Simulation summary

a-HfO2 (6.7 OH/nm²), O atom (bonded to C and Ti) of intact adsorbed Ti(OMe)4, coverage 0.84 per nm²
functional: r²SCAN ΔSCF on r²SCAN+rVV10 geometries
remark: not checked against measurements; one small patch, and a learned potential made the glass; a bond of the surface opens
core-level O 1s binding-energy shift (relative to O bonded to C and Ti in gaseous Ti(OMe)4): -0.51 eV
initial-state part of the O 1s shift (relative to O bonded to C and Ti in gaseous Ti(OMe)4): 0.70 eV
final-state (screening) part of the O 1s shift (relative to O bonded to C and Ti in gaseous Ti(OMe)4): -1.21 eV

amorphous InGaZnO_x (In/Ga/Zn molar ratio 1/2/1), O atom (neighbours Ga at 1.83 Å (which has 4 O), Ga at 1.85 Å (5 O), Zn at 1.97 Å (4 O), Ga at 2.31 Å (4 O); 3.03 Å from the defect) at an O vacancy (charge 0; the missing O was bonded to 1 In and 2 Ga; nearest metals Ga at 1.5 Å, Ga at 1.6 Å, In at 2.3 Å, Zn at 2.9 Å and Zn at 2.9 Å)
functional: r²SCAN ΔSCF
remark: not checked against measurements; a learned potential made the glass
O 1s BE shift vs. mean O BE of the defect-free film: -0.04 eV

zircon-type ZrSiO4, hydrogen–lanthanum defect pair (H_i–La_Zr), charge 0, atom: O with 1 Si at 1.60 Å, 1 Zr at 2.17 Å and 1 La at 2.30 Å, 2.3 Å from the defect
functional: r²SCAN ΔSCF
remark: such values missed their lab check
O 1s core-level binding energy shift from the defect-free crystal: -0.39 eV
O 1s initial-state CLS vs. defect-free bulk: -0.48 eV
ΔEB(O 1s) due to final-state effects (vs. the pristine host): 0.09 eV

amorphous ternary oxide containing gallium and zinc in a mole ratio of 1 to 1, O atom (neighbours Ga at 1.97 Å (which has 4 O), Zn at 1.97 Å (4 O), Ga at 1.98 Å (4 O), Zn at 2.13 Å (4 O); 2.61 Å from the defect) at an O vacancy holding two H (charge 0; as two H on metals; the missing O was bonded to 2 Ga and 1 Zn; nearest metals Ga at 1.8 Å, Zn at 2.0 Å, Zn at 3.0 Å, Zn at 3.1 Å and Ga at 3.2 Å)
functional: r²SCAN ΔSCF
remark: not checked against measurements; a learned potential made the glass; includes a lasting rearrangement of the glass
O 1s BE shift vs. mean O BE of the defect-free film: 0.44 eV

amorphous Ga-Zn oxide (Ga:Zn = 1:2), O atom (neighbours Ga at 1.84 Å (which has 4 O), Zn at 1.92 Å (4 O), Zn at 1.92 Å (4 O)), defect-free, quenched sample 6
functional: r²SCAN ΔSCF
remark: not checked against measurements; a learned potential made the glass
O 1s BE shift vs. mean O BE of the defect-free film: -0.37 eV

amorphous InGaZnO_x (In/Ga/Zn molar ratio 1/1/4), O atom (neighbours Zn at 1.95 Å (which has 4 O), Zn at 2.04 Å (3 O), Zn at 2.05 Å (4 O), In at 2.14 Å (5 O); 2.53 Å from the defect) at an O vacancy holding one H (charge +1; as H on metal; the missing O was bonded to 1 In and 3 Zn; nearest metals Zn at 1.8 Å, Zn at 1.8 Å, Zn at 2.0 Å, In at 2.4 Å and Ga at 3.6 Å)
functional: r²SCAN ΔSCF
remark: not checked against measurements; a learned potential made the glass; without the cell's charged background, about 0.2 eV higher per unit of positive charge
O 1s BE shift vs. mean O BE of the defect-free film: 0.29 eV

a-InGaZnO4 (cooling rate 3 K/ps), O atom (neighbours Ga at 1.83 Å (which has 4 O), Zn at 1.98 Å (5 O), Zn at 2.02 Å (4 O), In at 2.24 Å (6 O); 2.24 Å from the defect) at an O vacancy (charge +2; the missing O was bonded to 2 Ga and 2 Zn; nearest metals Ga at 2.1 Å, Zn at 2.2 Å, Zn at 2.3 Å, Ga at 2.4 Å and In at 3.4 Å)
functional: LAK ΔSCF on r²SCAN geometries
remark: not checked against measurements; a learned potential made the glass; without the cell's charged background, about 0.2 eV higher per unit of positive charge
O 1s BE shift vs. mean O BE of the defect-free film: -0.03 eV

amorphous InGaZnO_x (In/Ga/Zn molar ratio 1/1/2), O atom (neighbours Ga at 1.96 Å (which has 5 O), Zn at 2.08 Å (5 O), In at 2.15 Å (6 O), In at 2.18 Å (5 O)), defect-free, quenched sample 7
functional: LAK ΔSCF on r²SCAN geometries
remark: not checked against measurements; a learned potential made the glass
O 1s BE shift vs. mean O BE of the defect-free film: -0.36 eV

Al2O3 on (001) silicon, O atom (bonded to 1 Si at 1.80 Å and 2 Al at 1.84 to 1.95 Å; 1.8 Å from the defect's centre; 1.6 Å into the amorphous Al2O3 from the interface) at a Si dangling bond (backed by two Si and one O) (charge +1; 0.1 Å into the Si from the interface) in a stack
functional: r²SCAN ΔSCF on HSE06 geometries
remark: atoms' shifts narrowly missed their lab check; one small model of the interface
O 1s binding energy shift relative to the average inside the defect-free amorphous Al2O3: 1.09 eV

(0001) GaN capped with Al2O3, O atom (bonded to 3 Al at 1.81 to 1.88 Å; 5.4 Å from the defect's centre; 3.2 Å into the amorphous Al2O3 from the interface at the Ga face (0001) of GaN) at an O vacancy (charge 0; 1.1 Å into the amorphous Al2O3 from the interface at the Ga face (0001) of GaN) in a stack
functional: r²SCAN ΔSCF on HSE06 geometries
remark: atoms' shifts narrowly missed their lab check; one small model of the interface; the glass has partly ordered; not converged with the cell's size
O 1s binding energy shift relative to the average inside the defect-free amorphous Al2O3: -0.50 eV

hydroxylated (0001) slab of hexagonal La2O3 (OH coverage: 10.0 nm⁻²), surface O atom (bonded to H and 2 La; accepting an H bond from N; 0.1 Å above the adsorbate-free surface's top heavy atom) beside intact adsorbed aniline, coverage 0.83 per nm²
functional: HSE06 ΔSCF on r²SCAN+rVV10 geometries
remark: its lab check passed, but had no case like this; one of several forms of this termination; the surface is metastable, as it has a lower form; the substrate's O line converged slowly; a bond of the surface opens; a little less sure, as it converged slowly
XPS chemical shift of O 1s from the substrate component: 2.51 eV

amorphous ternary oxide containing indium and gallium in a mole ratio of 1 to 2, O atom (neighbours Ga at 1.86 Å (which has 4 O), Ga at 1.89 Å (5 O), In at 2.10 Å (5 O); 2.72 Å from the defect) at an O vacancy (charge 0; the missing O was bonded to 2 Ga; nearest metals Ga at 1.6 Å, Ga at 1.7 Å, Ga at 2.6 Å, In at 3.3 Å and In at 3.5 Å)
functional: r²SCAN ΔSCF
remark: not checked against measurements; a learned potential made the glass
O 1s BE shift vs. mean O BE of the defect-free film: 0.12 eV

amorphous ternary oxide containing indium and gallium in a mole ratio of 1 to 1, O atom (of a hydroxyl; neighbours Ga at 1.90 Å (which has 5 O), In at 2.08 Å (5 O); H at 0.966 Å; 0.97 Å from the defect) at interstitial H (charge +1; as a hydroxyl; nearest metals In at 2.5 Å, Ga at 2.5 Å, Ga at 2.7 Å, Ga at 3.1 Å and Ga at 3.1 Å)
functional: HSE06 ΔSCF on r²SCAN geometries
remark: a learned potential made the glass; includes a lasting rearrangement of the glass; without the cell's charged background, about 0.2 eV higher per unit of positive charge
O 1s BE shift vs. mean O BE of the defect-free film: 1.78 eV

HfO2/SiO2 on Si(001), O atom (bonded to 2 Si at 1.65 to 1.66 Å with an angle of 142°; 5.8 Å from the defect's centre; 0.1 Å into the Si from the Si/SiO2 interface at the channel's upper face) at interstitial H (charge 0; spin moment 1 μB; 1.4 Å into the amorphous SiO2 from the Si/SiO2 interface at the channel's upper face) in a stack
functional: r²SCAN ΔSCF on HSE06 geometries
remark: atoms' shifts narrowly missed their lab check; one small model of the interface; the mean of any spin-split line; includes this model's interface dipole
shift in the oxygen 1s binding energy from its average in the interior of the amorphous SiO2 on the channel's upper face in the structure without the defect: -1.00 eV

metal-insulator-metal stack of monoclinic (010) HfO2 with (001) TiN electrodes and an additional oxygen dose of 7.5 × 10¹⁴ atoms/cm², added O atom (bonded to 4 Ti at 2.01 to 2.31 Å; 0.3 Å into the electrode from the electrode's outer plane) at O on N's site (0.3 Å into the electrode from the electrode's outer plane) in a stack
functional: PBEsol ΔSCF on r²SCAN geometries
remark: atoms' shifts narrowly missed their lab check; one small model of the interface; the shift's zero is unsure by a few tenths of an eV; includes this model's interface dipole
O 1s core-level binding-energy shift ΔEB from the mean peak position 3 to 5.5 Å from the metal in monoclinic HfO2(010) with the defect absent: -0.41 eV
O 1s binding energy shift due to initial-state effects, taking as reference the mean line 3 to 5.5 Å from the metal in the defect-free monoclinic HfO2(010) film: 0.62 eV
final-state (screening) component of the O 1s binding-energy shift with respect to the mean peak position 3–5.5 Å from the metal in monoclinic HfO2(010) without the defect: -1.03 eV

amorphous ternary oxide containing indium and zinc in a mole ratio of 1 to 5, O atom (neighbours Zn at 1.90 Å (which has 4 O), Zn at 1.92 Å (4 O), Zn at 2.00 Å (3 O), Zn at 2.00 Å (4 O); 2.61 Å from the defect) at an O vacancy (charge 0; the missing O was bonded to 4 Zn; nearest metals Zn at 1.6 Å, Zn at 1.7 Å, Zn at 1.8 Å, Zn at 2.5 Å and In at 3.0 Å)
functional: LAK ΔSCF on r²SCAN geometries
remark: not checked against measurements; a learned potential made the glass; it may ionize in a larger cell
O 1s BE shift vs. mean O BE of the defect-free film: 0.14 eV

Ti(0001) (clean surface), O atom (in C5H7O; bonded to C, and to 3 Ti of the surface) of reacted acetylacetone (enol) (split into C5H7O (on Ti), O (on Ti) and H (on Ti)), coverage 0.84 per nm²
functional: r²SCAN ΔSCF on r²SCAN+rVV10 geometries
remark: not checked against measurements; other products may be lower
core-level O 1s binding-energy shift (relative to O bonded to C in gaseous Hacac, after adding the adsorbate-free surface's work function): -1.02 eV
initial-state part of the O 1s shift (relative to O bonded to C in gaseous Hacac, after adding the adsorbate-free surface's work function): 2.27 eV
final-state (screening) part of the O 1s shift (relative to O bonded to C in gaseous Hacac, after adding the adsorbate-free surface's work function): -3.29 eV

amorphous In-Ga-Zn oxide (In:Ga:Zn = 3:1:2), O atom (of a hydroxyl; neighbours Zn at 1.95 Å (which has 4 O), In at 2.26 Å (5 O), In at 2.47 Å (7 O); H at 0.972 Å; 0.97 Å from the defect) at interstitial H (charge -1; as a hydroxyl; nearest metals Zn at 2.6 Å, In at 2.8 Å, Ga at 2.8 Å, In at 2.8 Å and Zn at 2.9 Å)
functional: r²SCAN ΔSCF
remark: a learned potential made the glass; it may ionize in a larger cell; metals trap two of the electrons, and in HSE06 such forms are almost never as stable as charge +1; without the cell's charged background, about 0.2 eV higher per unit of positive charge
O 1s BE shift vs. mean O BE of the defect-free film: 0.59 eV

amorphous Al2O3 on amorphous InGaZn4O7, O atom (bonded to 1 H at 0.96 Å and 2 Al at 1.79 to 1.81 Å; bonded to the added H; 4.3 Å into the amorphous Al2O3 from the interface) at an O vacancy with added 2 H (charge +2; 1.4 Å into the amorphous Al2O3 from the interface) in a stack
functional: r²SCAN ΔSCF on HSE06 geometries
remark: atoms' shifts narrowly missed their lab check; one small model of the interface; includes a wider rearrangement of the stack
O 1s binding energy shift relative to the average inside the defect-free amorphous Al2O3: 1.84 eV

HfO2/SiO2 dielectric stack on the (001) surface of Si0.75Ge0.25 constrained in plane to the Si lattice constant, O atom (bonded to 2 Si at 1.61 to 1.64 Å with an angle of 145°; 3.5 Å from the defect's centre; 1.0 Å into the amorphous SiO2 from the Si0.75Ge0.25/SiO2 interface at the channel's upper face) at an O vacancy with added H and OH (charge 0; 0.2 Å into the amorphous SiO2 from the Si0.75Ge0.25/SiO2 interface at the channel's upper face) in a stack
functional: r²SCAN ΔSCF on HSE06 geometries
remark: atoms' shifts narrowly missed their lab check; one small model of the interface; the alloy is an ordered stand-in
O 1s CLS vs. the same atom with the defect absent: 0.15 eV

amorphous ternary oxide containing indium and zinc in a mole ratio of 1 to 3, O atom (neighbours Zn at 1.99 Å (which has 5 O), Zn at 2.01 Å (4 O), Zn at 2.07 Å (4 O), In at 2.09 Å (6 O); 2.42 Å from the defect) at interstitial H (charge -1; as H on metal; nearest metals Zn at 1.6 Å, In at 1.9 Å, Zn at 2.7 Å, Zn at 3.0 Å and Zn at 3.1 Å)
functional: HSE06 ΔSCF on r²SCAN geometries
remark: not checked against measurements; a learned potential made the glass; usually not the lowest form at this charge; without the cell's charged background, about 0.2 eV higher per unit of positive charge
O 1s BE shift vs. mean O BE of the defect-free film: -0.73 eV

amorphous InGaZnO_x (In/Ga/Zn molar ratio 2/1/1), O atom (neighbours In at 2.12 Å (which has 5 O), In at 2.19 Å (6 O), In at 2.20 Å (6 O), In at 2.24 Å (6 O)), defect-free, quenched sample 8
functional: LAK ΔSCF on r²SCAN geometries
remark: not checked against measurements; a learned potential made the glass
O 1s BE shift vs. mean O BE of the defect-free film: -0.19 eV

amorphous InGaZnO4 with an amorphous SiO2 overlayer, O atom (bonded to 3 Si at 1.76 to 1.81 Å; 4.7 Å from the defect's centre; 5.7 Å into the amorphous SiO2 from the other interface) at an O vacancy (charge +2; 3.0 Å into the amorphous SiO2 from the interface) in a stack
functional: PBEsol ΔSCF on HSE06 geometries
remark: atoms' shifts narrowly missed their lab check; one small model of the interface; includes a wider rearrangement of the stack; atoms move off their sites; not converged with the cell's size
O 1s CLS vs. the same atom with the defect absent: 2.87 eV
initial-state contribution to the O 1s core-level shift relative to the same atom without the defect: 3.20 eV

amorphous Ga2O3, O atom (of a hydroxyl; neighbours Ga at 1.83 Å (which has 4 O), Ga at 1.94 Å (4 O); H at 1.006 Å; 1.01 Å from the defect) at interstitial H (charge +1; as a hydroxyl; nearest metals Ga at 2.3 Å, Ga at 2.4 Å, Ga at 2.4 Å, Ga at 2.5 Å and Ga at 2.9 Å)
functional: HSE06 ΔSCF on r²SCAN geometries
remark: a learned potential made the glass; without the cell's charged background, about 0.2 eV higher per unit of positive charge
O 1s BE shift vs. mean O BE of the defect-free film: 1.15 eV

amorphous ZrO2 on amorphous Al2O3, O atom (bonded to 1 Al at 1.77 Å and 3 Zr at 2.00 to 2.72 Å; 2.2 Å from the defect's centre; 0.3 Å into the amorphous ZrO2 from the interface) at an O vacancy (charge 0; 0.5 Å into the amorphous Al2O3 from the interface) in a stack
functional: PBEsol ΔSCF on HSE06 geometries
remark: atoms' shifts narrowly missed their lab check; one small model of the interface
O 1s binding energy shift relative to the average inside the defect-free amorphous ZrO2: 0.74 eV
oxygen 1s chemical shift excluding final-state screening, referred to the average photoemission line inside the amorphous ZrO2 film without the defect: 0.37 eV
final-state shift ΔEFS(O 1s) vs. the mean line inside a-ZrO2 without the defect: 0.37 eV

monoclinic HfO2(010) between Mo(110) electrodes with 5.6 more O per nm², O atom (bonded to 3 Hf at 2.04 to 2.13 Å; 2.6 Å from the defect's centre; 3.8 Å into the monoclinic HfO2(010) from the electrode's outer plane) at interstitial H (1.6 Å into the monoclinic HfO2(010) from the electrode's outer plane) in a stack
functional: PBEsol ΔSCF on r²SCAN geometries
remark: atoms' shifts narrowly missed their lab check; one small model of the interface
O 1s CLS vs. the same atom with the defect absent: -0.11 eV
initial-state contribution to the O 1s core-level shift relative to the same atom without the defect: -0.16 eV
final-state contribution to the O 1s core-level shift relative to the same atom without the defect: 0.05 eV

amorphous Si2N2O terminated with 1.7 NH2, 3.4 OH and 3.4 NH per nm², O atom (in CO; bonded to C; accepting an H bond from N) of reacted CO (turned into CH2NO (with NH2 from the slab, on Si)), coverage 0.85 per nm²
functional: HSE06 ΔSCF on r²SCAN+rVV10 geometries
remark: not checked against measurements; one small patch, and a learned potential made the glass; the surface is metastable, as it has a lower form; other products may be lower
O 1s core-level shift (CLS) from the line of O bound to C in gas-phase CO: -6.42 eV

α-cristobalite SiO2(101) with 4.9 single silanols per nm², O atom (in Cl2HO3Si; bonded to 2 O) of the adsorbed product of the step O-SiHCl2* + O3 → O-SiCl2(OOOH)* (earlier: SiHCl3 binds at O-H and loses Cl as HCl), coverage 0.61 per nm²
functional: PBEsol ΔSCF on r²SCAN+rVV10 geometries
remark: not checked against measurements; the product may have lower forms; less sure, as electrons probably drifted into a level that the hole pulls down
O 1s XPS binding-energy shift relative to O bonded to 2 O in O3 gas: -6.13 eV

ordered Hf0.5Zr0.5O2 (Pc), tantalum–nitrogen defect pair (Ta_Hf–N_O), polar orthorhombic phase, Hf and Zr in alternate (001) planes, charge -2, on the O site with 2 Hf at 2.13 to 2.25 Å and 2 Zr at 2.13 to 2.26 Å, atom: O with 1 Hf at 2.04 Å, 1 Ta at 2.12 Å, 2 Zr at 2.16 to 2.62 Å, 2 O at 2.49 to 2.56 Å and 1 N at 2.63 Å, 2.1 Å from the defect
functional: r²SCAN ΔSCF
remark: such values missed their lab check
O 1s core-level shift relative to the same site in the perfect crystal: -0.19 eV
ΔEB(O 1s) relative to the perfect-crystal O site average: -0.41 eV
O 1s BE shift due to initial-state effects, relative to the same lattice site in the pristine bulk: 0.00 eV
final-state relaxation contribution to the O 1s BE shift from the perfect-lattice value at the same site: -0.19 eV

amorphous In-Ga oxide (In:Ga = 3:1), O atom (neighbours In at 2.09 Å (which has 5 O), In at 2.11 Å (6 O), In at 2.27 Å (6 O), In at 2.40 Å (6 O); 2.71 Å from the defect) at interstitial H (charge -1; as H on metal; nearest metals Ga at 1.6 Å, In at 2.4 Å, In at 3.1 Å, In at 3.3 Å and Ga at 3.6 Å)
functional: r²SCAN ΔSCF
remark: not checked against measurements; a learned potential made the glass; usually not the lowest form at this charge; includes a lasting rearrangement of the glass; without the cell's charged background, about 0.2 eV higher per unit of positive charge
O 1s BE shift vs. mean O BE of the defect-free film: -0.57 eV

bixbyite diindium trioxide, zinc–gallium defect pair (Zn_In–Ga_In), charge -1, on the In site with 6 O at 2.18 Å and the In site with 6 O at 2.13 to 2.23 Å, atom: O with 1 Ga at 1.99 Å, 2 In at 2.12 to 2.19 Å and 1 Zn at 2.30 Å, 2.0 Å from the defect
functional: r²SCAN ΔSCF
remark: such values missed their lab check
O 1s core-level binding energy shift from the defect-free crystal: -0.76 eV
O 1s initial-state CLS vs. defect-free bulk: -0.76 eV
ΔEB(O 1s) due to final-state effects (vs. the pristine host): 0.00 eV

amorphous ternary oxide containing indium and zinc in a mole ratio of 1 to 1, O atom (neighbours Zn at 1.93 Å (which has 4 O), Zn at 1.97 Å (3 O), In at 2.21 Å (5 O), In at 2.49 Å (5 O); 2.77 Å from the defect) at an O vacancy with one H 2.2 Å away (charge -1; as H on metal; the missing O was bonded to 2 In and 1 Zn; the metals nearest to the vacant site are In at 1.6 Å, In at 1.8 Å, Zn at 2.3 Å, In at 3.2 Å and In at 3.3 Å)
functional: r²SCAN ΔSCF
remark: not checked against measurements; a learned potential made the glass; the structure isn't a minimum in HSE06; it may ionize in a larger cell; metals trap two of the electrons, and in HSE06 such forms are almost never as stable as charge +1; without the cell's charged background, about 0.2 eV higher per unit of positive charge
O 1s BE shift vs. mean O BE of the defect-free film: 0.07 eV